Calculated properties

SiGe (R-3m), (11-20) surface, 7.9 Å film, hydrogen-capped | PBEsol | surface energy referenced to the bulk and molecular H2 0.249 J m-2